First-principles data

rhombohedral SnCdNa₂Cl₆ in R3, S(Cl) center (site 1 of 2), 1-in-24 replacement
functional: PBEsol
cell spin magnetic moment: 1 μ_B
largest atomic spin magnetic moment: 0.216 μ_B

rhombohedral TaInMn₂O₆ in R3, Pb(In) center, 1-in-4 replacement
functional: WC
cell spin magnetic moment: 1 μ_B
largest atomic spin magnetic moment: 4.265 μ_B

Ni2In3 in P-3m1, Fe substituting for In (11-fold site), 1 in 18
functional: r2SCAN
remark: doubtful
cell spin magnetic moment: 3.68 μ_B

Ag2HgSiS4 in I-42m, Ga substituting for Hg, 1 in 4
functional: r²SCAN+D3(BJ)-ATM
remark: doubtful
cell spin magnetic moment: 0.185 μ_B
largest atomic spin magnetic moment: 0.049 μ_B

cubic RhKCs₂F₆ in Fm3̄m, Ba(K) center, 1-in-4 replacement
functional: EV93
cell spin magnetic moment: 0.999 μ_B
largest atomic spin magnetic moment: 0.279 μ_B

trigonal ordered Sn₀.₃₁₂₅Ge₀.₆₂₅Si₀.₀₆₂₅ in P3m1, neutral V(Ge) center (site 8 of 10), 48-atom supercell
functional: r2SCAN
remark: doubtful
cell spin magnetic moment: 0.222 μ_B
largest atomic spin magnetic moment: 0.057 μ_B

orthorhombic ordered Si₀.₅Ge₀.₃₇₅Sn₀.₁₂₅ in Cmm2, Co(Si) center (next to 1 Ge, 2 Si and 1 Sn), 1-in-16 replacement
functional: r²SCAN+rVV10
cell spin magnetic moment: 1 μ_B
largest atomic spin magnetic moment: 1.080 μ_B

MgCd5S6 in P3m1, neutral Cd vacancy (site 3 of 5), 48-atom cell
functional: PBEsol
remark: doubtful: the moment doesn't fit the electron count, so bands are partly filled on this k-mesh
cell spin magnetic moment: 1.471 μ_B
largest atomic spin magnetic moment: 0.246 μ_B

cubic perovskite ZrBaO₃, Na(Zr) center, 1-in-8 replacement
functional: r2SCAN
remark: doubtful: the moment doesn't fit the electron count, so bands are partly filled on this k-mesh
cell spin magnetic moment: 2.85 μ_B
largest atomic spin magnetic moment: 0.377 μ_B

Cs2CdS2 in Ibam, Br substituting for S, 1 in 12
functional: LDA
remark: doubtful: the moment doesn't fit the electron count, so bands are partly filled on this k-mesh
cell spin magnetic moment: 0.881 μ_B
largest atomic spin magnetic moment: 0.120 μ_B

Cu3Au-type SnPd₃, Ru(Sn) center, 1-in-8 replacement
functional: PBEsol+SOC
remark: doubtful: the moment doesn't fit the electron count, so bands are partly filled on this k-mesh
cell spin magnetic moment: 3.781 μ_B
largest atomic spin magnetic moment: 2.152 μ_B
maximum absolute m_orb over all atomic sites: 0.074 μ_B

LiO in P42/mnm, Mg substituting for Li, 1 in 16
functional: PBEsol
cell spin magnetic moment: 1 μ_B
largest atomic spin magnetic moment: 0.387 μ_B

trigonal SnHfS₃Se in P3m1, P(S) center (site 4 of 6), 1-in-18 replacement
functional: rVV10
cell spin magnetic moment: 1 μ_B
largest atomic spin magnetic moment: 0.366 μ_B

monoclinic CrMgO₄ in C2/m, neutral V(Mg) center (site 2 of 2), 24-atom supercell
functional: r2SCAN
cell spin magnetic moment: 2 μ_B
largest atomic spin magnetic moment: 0.446 μ_B

Al6C3N2 in R-3m, Ti substituting for Al (next to 1 N), 1 in 24
functional: TM
remark: doubtful
cell spin magnetic moment: 0.143 μ_B
largest atomic spin magnetic moment: 0.115 μ_B

AlTi₄N₃ MAX phase, Cr(Al) center, dopant: Cr, 12.5%
functional: r2SCAN
remark: doubtful: the moment doesn't fit the electron count, so bands are partly filled on this k-mesh
cell spin magnetic moment: 3.715 μ_B
largest atomic spin magnetic moment: 3.558 μ_B

stannite SnCdAg₂Se₄, P(Se) center, 1-in-20 replacement
functional: HSE06
cell spin magnetic moment: 1 μ_B
largest atomic spin magnetic moment: 0.347 μ_B

trigonal ordered Cd₀.₁₂₅Zn₀.₈₇₅Te in P3m1, In(Zn) center (site 5 of 7), 1-in-21 replacement
functional: PBEsol
remark: doubtful
cell spin magnetic moment: 0.290 μ_B
largest atomic spin magnetic moment: 0.066 μ_B

monoclinic ordered Sr₀.₅Ca₀.₅PbTe₂ in P2/m, Bi(Pb) center (site 1 of 2), 1-in-8 replacement
functional: PBEsol
remark: doubtful
cell spin magnetic moment: 0.161 μ_B
largest atomic spin magnetic moment: 0.054 μ_B

trigonal RuK₂F₆ in P3̄m1, neutral V(F) center, 27-atom supercell
functional: HSE06
cell spin magnetic moment: 7 μ_B
largest atomic spin magnetic moment: 1.958 μ_B

orthorhombic Bi₂SiO₅ in Cmc2₁, Sb(Si) center, 1-in-4 replacement
functional: r2SCAN
cell spin magnetic moment: 1 μ_B
largest atomic spin magnetic moment: 0.189 μ_B

monoclinic BiLaRb₂S₄ in P2/m, Ti(La) center, 1-in-4 replacement
functional: r²SCAN+rVV10
cell spin magnetic moment: 1 μ_B
largest atomic spin magnetic moment: 0.881 μ_B

orthorhombic RhAgGeS₄ in Imma, As(S) center (next to 1 Ag, 1 Ge and 2 Rh), 1-in-16 replacement
functional: r²SCAN+D3(BJ)-ATM
remark: doubtful: the moment doesn't fit the electron count, so bands are partly filled on this k-mesh
cell spin magnetic moment: 0.503 μ_B
largest atomic spin magnetic moment: 0.089 μ_B

rhombohedral RbCl in R3m, S(Cl) center (site 2 of 2), dopant: S, 25%
functional: LAK
cell spin magnetic moment: 1 μ_B

baddeleyite-type TaNO, Re(Ta) center, 1-in-8 replacement
functional: LDA
cell spin magnetic moment: 1.999 μ_B
largest atomic spin magnetic moment: 1.163 μ_B

orthorhombic VY₃O₇ in C222₁, neutral Vac(O) center (site 1 of 5), 44-atom supercell
functional: WC
cell spin magnetic moment: 2 μ_B
largest atomic spin magnetic moment: 0.831 μ_B

chalcopyrite MgSiP₂, Re(Mg) center, 1-in-16 replacement
functional: r²SCAN+D3(BJ)
cell spin magnetic moment: 1 μ_B
largest atomic spin magnetic moment: 0.366 μ_B

trigonal SnLiRbF₆ in P312, neutral Hᵢ center, 27-atom supercell
functional: LDA
cell spin magnetic moment: 1 μ_B
largest atomic spin magnetic moment: 0.366 μ_B

rhombohedral SnCaO₃ in R3̄, Gd(Ca) center, dopant: Gd, 25%
functional: PBEsol+U
remark: doubtful
cell spin magnetic moment: 7.077 μ_B
largest atomic spin magnetic moment: 6.855 μ_B

ScLuS₂Br₂, neutral V(Lu) center in a sheet, 36-atom supercell
functional: BEEF-vdW
remark: doubtful: the moment doesn't fit the electron count, so bands are partly filled on this k-mesh
cell spin magnetic moment: 2.001 μ_B
largest atomic spin magnetic moment: 0.410 μ_B

tetragonal TiNa₂GeO₅ in P4/nmm, neutral V(Ti) center, 36-atom supercell
functional: vdW-DF
cell spin magnetic moment: 4 μ_B
largest atomic spin magnetic moment: 1.326 μ_B

monoclinic ScNaAs₂O₇ in C2, neutral V(As) center, 33-atom supercell
functional: LDA
cell spin magnetic moment: 1 μ_B
largest atomic spin magnetic moment: 0.315 μ_B